Compound; Space group; Case; Functional; ΔH_sol(B on C site) [eV]; Heat of solution of boron on the carbon sublattice at the solubility limit [eV]; Change in supercell volume on replacing one carbon atom with boron [Å3]
TiVC2; R-3m; dilute B solute; DFT (r2SCAN); 0.55; 1.24; 1.8